| crystal | symmetry | case | functional | remark | result |
|---|---|---|---|---|---|
| wurtzite AlN | P63mc | B on Al's site next to B on Al's site, charge -1, spin 1/2, about C1 symmetry, nucleus: B with 4 N at 1.52 to 1.72 Å, part of the defect, 3.79 Å from the atom with the most spin | HSE06 | this charge is never the stable one | C_Q(¹¹B) -1.38 MHz; η_Q 0.19; atomic spin population (Voronoi partitioning) 0.000 electrons |
| hexagonal boron nitride | - | defect pair of N-site O and B-site Si (ON–SiB), at the measured lattice, charge +1, spin 1/2, about Cs symmetry, nucleus: B with 2 N at 1.40 to 1.43 Å and 1 O at 1.47 Å, 2.68 Å from the atom with the most spin, mean of 2 alike | r2SCAN on HSE06 geometries | - | C_Q(¹¹B) -3.45 MHz; atomic spin population (Voronoi partitioning) 0.005 electrons |
| 3C-carborundum | - | defect pair of C-site B and Si-site B (BC–BSi), 3C polytype, charge -1, spin 1/2, about C3v symmetry, nucleus: B with 3 C at 1.70 Å, part of the defect, 2.06 Å from the atom with the most spin | HSE06 | - | C_Q(¹¹B) 1.93 MHz; η_Q 0.00; atomic spin population (Voronoi partitioning) 0.222 electrons; net s-electron spin within the atom's projector augmented-wave sphere 0.008 electrons; l = 1 component of the spin population in the atom's PAW sphere 0.121 electrons |